According to r2SCAN meta-GGA, Ni4PdZn5 (space group P4/mmm, No. 123) has a ΔE_f of -0.3 eV atom⁻¹.

At the r2SCAN meta-GGA level, K2GeO2S (space group C2/m, No. 12) shows a ΔE_f of -1.6 eV atom⁻¹.